Relaxed structures from a DFT study of HNMe2 adsorbed on bare ZrN(100)

They can include metastable forms and reference structures, such as a clean host or a free molecule. Learned potentials proposed many of the starting structures, and made any amorphous part.

A slab (C2H7N53Zr52), relaxed in r2SCAN+rVV10 with the first 52 atoms held:
114
Lattice="11.6696 0 0 0 11.6696 0 0 0 28" pbc="T T F"
N 0 0 5
Zr 2.244 0.449 5
N 4.488 0.898 5
Zr 6.732 1.347 5
N 8.977 1.795 5
Zr 11.221 2.244 5
N 1.795 2.693 5
Zr 4.04 3.142 5
N 6.284 3.591 5
Zr 8.528 4.04 5
N 10.772 4.488 5
Zr 1.347 4.937 5
N 3.591 5.386 5
Zr 5.835 5.835 5
N 8.079 6.284 5
Zr 10.323 6.732 5
N 0.898 7.181 5
Zr 3.142 7.63 5
N 5.386 8.079 5
Zr 7.63 8.528 5
N 9.874 8.977 5
Zr 0.449 9.425 5
N 2.693 9.874 5
Zr 4.937 10.323 5
N 7.181 10.772 5
Zr 9.425 11.221 5
Zr 0 0 7.289
N 2.244 0.449 7.289
Zr 4.488 0.898 7.289
N 6.732 1.347 7.289
Zr 8.977 1.795 7.289
N 11.221 2.244 7.289
Zr 1.795 2.693 7.289
N 4.04 3.142 7.289
Zr 6.284 3.591 7.289
N 8.528 4.04 7.289
Zr 10.772 4.488 7.289
N 1.347 4.937 7.289
Zr 3.591 5.386 7.289
N 5.835 5.835 7.289
Zr 8.079 6.284 7.289
N 10.323 6.732 7.289
Zr 0.898 7.181 7.289
N 3.142 7.63 7.289
Zr 5.386 8.079 7.289
N 7.63 8.528 7.289
Zr 9.874 8.977 7.289
N 0.449 9.425 7.289
Zr 2.693 9.874 7.289
N 4.937 10.323 7.289
Zr 7.181 10.772 7.289
N 9.425 11.221 7.289
N 0 -0.001 9.608
Zr 2.244 0.448 9.581
N 4.488 0.896 9.61
Zr 6.732 1.346 9.58
N 8.977 1.79 9.612
Zr 11.221 2.243 9.579
N 1.795 2.692 9.609
Zr 4.039 3.142 9.58
N 6.284 3.591 9.609
Zr 8.527 4.041 9.578
N 10.77 4.494 9.613
Zr 1.345 4.937 9.581
N 3.59 5.387 9.61
Zr 5.833 5.836 9.58
N 8.079 6.285 9.613
Zr 10.32 6.746 9.587
N 0.897 7.181 9.607
Zr 3.141 7.631 9.581
N 5.391 8.08 9.617
Zr 7.643 8.53 9.59
N 9.874 8.977 9.602
Zr 0.436 9.423 9.588
N 2.688 9.874 9.614
Zr 4.938 10.322 9.579
N 7.182 10.772 9.611
Zr 9.427 11.208 9.586
Zr 0.001 0.005 11.773
Zr 4.487 0.897 11.777
Zr 8.975 1.801 11.775
Zr 1.794 2.694 11.776
Zr 6.283 3.589 11.776
Zr 10.772 4.482 11.775
Zr 3.591 5.386 11.777
Zr 8.073 6.278 11.777
Zr 0.902 7.179 11.772
Zr 5.381 8.079 11.783
Zr 2.696 9.875 11.778
Zr 7.175 10.773 11.775
N 2.246 0.451 11.915
N 6.73 1.348 11.914
N 11.22 2.244 11.919
N 4.038 3.142 11.915
N 8.525 4.038 11.915
N 1.346 4.935 11.916
N 5.833 5.833 11.913
N 10.325 6.726 11.905
N 3.142 7.629 11.919
N 7.625 8.526 11.928
Zr 9.882 8.979 11.855
N 0.455 9.427 11.919
N 4.936 10.325 11.916
N 9.424 11.228 11.904
N 9.876 8.948 14.332
H 10.57 6.973 14.494
H 8.913 8.651 14.481
H 9.36 10.975 14.553
H 0.133 8.235 14.706
H 11.076 10.603 14.768
C 10.77 7.95 14.933
C 10.059 10.255 14.976
H 10.659 7.901 16.023
H 9.932 10.198 16.064

A slab (C2H7N53Zr52), relaxed in r2SCAN+rVV10 with the first 52 atoms held:
114
Lattice="11.6696 0 0 0 11.6696 0 0 0 28" pbc="T T F"
N 0 0 5
Zr 2.244 0.449 5
N 4.488 0.898 5
Zr 6.732 1.347 5
N 8.977 1.795 5
Zr 11.221 2.244 5
N 1.795 2.693 5
Zr 4.04 3.142 5
N 6.284 3.591 5
Zr 8.528 4.04 5
N 10.772 4.488 5
Zr 1.347 4.937 5
N 3.591 5.386 5
Zr 5.835 5.835 5
N 8.079 6.284 5
Zr 10.323 6.732 5
N 0.898 7.181 5
Zr 3.142 7.63 5
N 5.386 8.079 5
Zr 7.63 8.528 5
N 9.874 8.977 5
Zr 0.449 9.425 5
N 2.693 9.874 5
Zr 4.937 10.323 5
N 7.181 10.772 5
Zr 9.425 11.221 5
Zr 0 0 7.289
N 2.244 0.449 7.289
Zr 4.488 0.898 7.289
N 6.732 1.347 7.289
Zr 8.977 1.795 7.289
N 11.221 2.244 7.289
Zr 1.795 2.693 7.289
N 4.04 3.142 7.289
Zr 6.284 3.591 7.289
N 8.528 4.04 7.289
Zr 10.772 4.488 7.289
N 1.347 4.937 7.289
Zr 3.591 5.386 7.289
N 5.835 5.835 7.289
Zr 8.079 6.284 7.289
N 10.323 6.732 7.289
Zr 0.898 7.181 7.289
N 3.142 7.63 7.289
Zr 5.386 8.079 7.289
N 7.63 8.528 7.289
Zr 9.874 8.977 7.289
N 0.449 9.425 7.289
Zr 2.693 9.874 7.289
N 4.937 10.323 7.289
Zr 7.181 10.772 7.289
N 9.425 11.221 7.289
N 0 -0.001 9.609
Zr 2.244 0.448 9.581
N 4.488 0.896 9.609
Zr 6.732 1.346 9.58
N 8.977 1.79 9.612
Zr 11.221 2.243 9.579
N 1.795 2.693 9.609
Zr 4.039 3.142 9.58
N 6.284 3.591 9.609
Zr 8.527 4.041 9.578
N 10.77 4.494 9.613
Zr 1.345 4.937 9.581
N 3.59 5.387 9.609
Zr 5.833 5.836 9.58
N 8.079 6.285 9.613
Zr 10.32 6.746 9.587
N 0.897 7.181 9.606
Zr 3.141 7.631 9.581
N 5.391 8.08 9.617
Zr 7.643 8.53 9.59
N 9.874 8.977 9.602
Zr 0.436 9.423 9.588
N 2.688 9.874 9.614
Zr 4.938 10.322 9.579
N 7.182 10.772 9.611
Zr 9.427 11.208 9.586
Zr 0.001 0.005 11.773
Zr 4.487 0.897 11.777
Zr 8.975 1.801 11.775
Zr 1.794 2.694 11.777
Zr 6.283 3.589 11.776
Zr 10.772 4.482 11.775
Zr 3.591 5.386 11.777
Zr 8.073 6.277 11.777
Zr 0.901 7.179 11.771
Zr 5.381 8.079 11.783
Zr 2.696 9.875 11.778
Zr 7.175 10.773 11.775
N 2.246 0.451 11.915
N 6.73 1.348 11.914
N 11.22 2.244 11.919
N 4.038 3.142 11.915
N 8.525 4.038 11.915
N 1.346 4.935 11.916
N 5.833 5.832 11.913
N 10.324 6.726 11.905
N 3.142 7.629 11.919
N 7.625 8.526 11.928
Zr 9.882 8.979 11.855
N 0.455 9.428 11.919
N 4.936 10.325 11.916
N 9.424 11.228 11.904
N 9.865 8.931 14.331
H 10.667 6.998 14.482
H 8.921 8.575 14.47
H 9.229 10.922 14.568
H 0.16 8.325 14.7
H 10.96 10.651 14.796
C 10.815 7.982 14.926
C 9.965 10.239 14.99
H 10.707 7.919 16.016
H 9.83 10.162 16.076

A slab (C2H7N53Zr52), relaxed in rev-vdW-DF2 with the first 52 atoms held:
114
Lattice="11.6754 0 0 0 11.6754 0 0 0 28.014" pbc="T T F"
N 0 0 5.003
Zr 2.245 0.449 5.003
N 4.49 0.898 5.003
Zr 6.735 1.348 5.003
N 8.982 1.796 5.003
Zr 11.227 2.245 5.003
N 1.796 2.694 5.003
Zr 4.042 3.144 5.003
N 6.287 3.593 5.003
Zr 8.532 4.042 5.003
N 10.777 4.49 5.003
Zr 1.348 4.939 5.003
N 3.593 5.389 5.003
Zr 5.838 5.838 5.003
N 8.083 6.287 5.003
Zr 10.328 6.735 5.003
N 0.898 7.185 5.003
Zr 3.144 7.634 5.003
N 5.389 8.083 5.003
Zr 7.634 8.532 5.003
N 9.879 8.982 5.003
Zr 0.449 9.43 5.003
N 2.694 9.879 5.003
Zr 4.939 10.328 5.003
N 7.185 10.777 5.003
Zr 9.43 11.227 5.003
Zr 0 0 7.293
N 2.245 0.449 7.293
Zr 4.49 0.898 7.293
N 6.735 1.348 7.293
Zr 8.982 1.796 7.293
N 11.227 2.245 7.293
Zr 1.796 2.694 7.293
N 4.042 3.144 7.293
Zr 6.287 3.593 7.293
N 8.532 4.042 7.293
Zr 10.777 4.49 7.293
N 1.348 4.939 7.293
Zr 3.593 5.389 7.293
N 5.838 5.838 7.293
Zr 8.083 6.287 7.293
N 10.328 6.735 7.293
Zr 0.898 7.185 7.293
N 3.144 7.634 7.293
Zr 5.389 8.083 7.293
N 7.634 8.532 7.293
Zr 9.879 8.982 7.293
N 0.449 9.43 7.293
Zr 2.694 9.879 7.293
N 4.939 10.328 7.293
Zr 7.185 10.777 7.293
N 9.43 11.227 7.293
N 0 -0.001 9.616
Zr 2.247 0.448 9.582
N 4.491 0.897 9.615
Zr 6.737 1.348 9.582
N 8.983 1.791 9.618
Zr 11.227 2.243 9.581
N 1.796 2.694 9.614
Zr 4.043 3.144 9.582
N 6.288 3.593 9.615
Zr 8.533 4.043 9.581
N 10.777 4.495 9.617
Zr 1.348 4.94 9.582
N 3.593 5.39 9.615
Zr 5.838 5.839 9.583
N 8.084 6.288 9.613
Zr 10.327 6.749 9.589
N 0.897 7.185 9.616
Zr 3.143 7.635 9.581
N 5.394 8.084 9.619
Zr 7.647 8.535 9.591
N 9.88 8.981 9.605
Zr 0.436 9.428 9.592
N 2.69 9.878 9.622
Zr 4.94 10.328 9.582
N 7.185 10.778 9.612
Zr 9.433 11.213 9.589
Zr 0.006 0.006 11.781
Zr 4.49 0.898 11.783
Zr 8.982 1.802 11.781
Zr 1.797 2.696 11.782
Zr 6.288 3.592 11.782
Zr 10.78 4.485 11.78
Zr 3.595 5.389 11.783
Zr 8.082 6.282 11.778
Zr 0.906 7.183 11.78
Zr 5.386 8.083 11.784
Zr 2.699 9.879 11.789
Zr 7.181 10.78 11.777
N 2.248 0.451 11.914
N 6.736 1.349 11.917
N 11.229 2.246 11.917
N 4.043 3.143 11.916
N 8.533 4.042 11.919
N 1.35 4.938 11.915
N 5.837 5.836 11.916
N 10.331 6.729 11.907
N 3.145 7.632 11.917
N 7.629 8.531 11.924
Zr 9.872 8.98 11.859
N 0.455 9.432 11.929
N 4.939 10.329 11.919
N 9.428 11.234 11.907
N 9.947 8.999 14.346
H 10.315 6.928 14.545
H 10.947 9.215 14.453
H 9.432 11.038 14.538
H 8.626 7.434 14.816
H 8.097 9.884 14.806
C 9.679 7.703 14.994
C 9.168 10.072 14.988
H 9.846 7.743 16.086
H 9.332 10.107 16.081

A slab (C2H7N53Zr52), relaxed in vdW-DF2 with the first 52 atoms held:
114
Lattice="11.9497 0 0 0 11.9497 0 0 0 28.672" pbc="T T F"
N 0 0 5.12
Zr 2.298 0.46 5.12
N 4.596 0.92 5.12
Zr 6.894 1.379 5.12
N 9.192 1.838 5.12
Zr 11.49 2.298 5.12
N 1.838 2.758 5.12
Zr 4.137 3.217 5.12
N 6.435 3.677 5.12
Zr 8.733 4.137 5.12
N 11.03 4.596 5.12
Zr 1.379 5.056 5.12
N 3.677 5.515 5.12
Zr 5.975 5.975 5.12
N 8.273 6.435 5.12
Zr 10.571 6.894 5.12
N 0.92 7.353 5.12
Zr 3.217 7.813 5.12
N 5.515 8.273 5.12
Zr 7.813 8.733 5.12
N 10.111 9.192 5.12
Zr 0.46 9.651 5.12
N 2.758 10.111 5.12
Zr 5.056 10.571 5.12
N 7.353 11.03 5.12
Zr 9.651 11.49 5.12
Zr 0 0 7.464
N 2.298 0.46 7.464
Zr 4.596 0.92 7.464
N 6.894 1.379 7.464
Zr 9.192 1.838 7.464
N 11.49 2.298 7.464
Zr 1.838 2.758 7.464
N 4.137 3.217 7.464
Zr 6.435 3.677 7.464
N 8.733 4.137 7.464
Zr 11.03 4.596 7.464
N 1.379 5.056 7.464
Zr 3.677 5.515 7.464
N 5.975 5.975 7.464
Zr 8.273 6.435 7.464
N 10.571 6.894 7.464
Zr 0.92 7.353 7.464
N 3.217 7.813 7.464
Zr 5.515 8.273 7.464
N 7.813 8.733 7.464
Zr 10.111 9.192 7.464
N 0.46 9.651 7.464
Zr 2.758 10.111 7.464
N 5.056 10.571 7.464
Zr 7.353 11.03 7.464
N 9.651 11.49 7.464
Zr 2.3 0.458 9.812
Zr 6.895 1.38 9.812
Zr 11.49 2.296 9.81
Zr 4.137 3.217 9.812
Zr 8.733 4.138 9.81
Zr 1.379 5.056 9.812
Zr 5.974 5.976 9.813
Zr 10.569 6.911 9.822
Zr 3.217 7.815 9.811
Zr 7.829 8.736 9.823
N 10.112 9.192 9.848
Zr 0.444 9.649 9.825
Zr 5.056 10.57 9.811
Zr 9.656 11.474 9.822
N 0 -0.001 9.859
N 4.596 0.918 9.859
N 9.194 1.833 9.863
N 1.838 2.757 9.858
N 6.436 3.677 9.858
N 11.03 4.602 9.863
N 3.678 5.517 9.859
N 8.273 6.435 9.854
N 0.918 7.354 9.86
N 5.521 8.274 9.864
N 2.752 10.11 9.869
N 7.354 11.031 9.855
Zr 0.009 0.009 12.073
Zr 4.593 0.919 12.077
Zr 9.192 1.845 12.076
Zr 1.839 2.761 12.076
Zr 6.436 3.675 12.076
Zr 11.032 4.59 12.075
Zr 3.681 5.516 12.077
Zr 8.269 6.427 12.068
Zr 0.931 7.349 12.074
Zr 5.513 8.273 12.079
Zr 2.763 10.111 12.086
Zr 7.346 11.035 12.068
N 2.3 0.462 12.18
N 6.894 1.381 12.183
N 11.493 2.3 12.183
N 4.138 3.217 12.182
N 8.732 4.136 12.185
N 1.382 5.054 12.181
N 5.974 5.973 12.182
N 10.573 6.888 12.179
N 3.219 7.811 12.183
N 7.809 8.731 12.195
Zr 10.104 9.191 12.162
N 0.464 9.653 12.195
N 5.055 10.573 12.185
N 9.649 11.496 12.178
N 10.226 9.213 14.714
H 11.231 9.387 14.809
H 10.524 7.124 14.935
H 9.802 11.28 14.941
H 8.868 7.682 15.242
H 8.433 10.197 15.25
C 9.925 7.913 15.389
C 9.507 10.334 15.393
H 10.127 7.961 16.465
H 9.717 10.355 16.469
